First-principles data

Crystal  Case  Method  Ionization potential [eV]
BP  atomically thin sheet  WC  5.21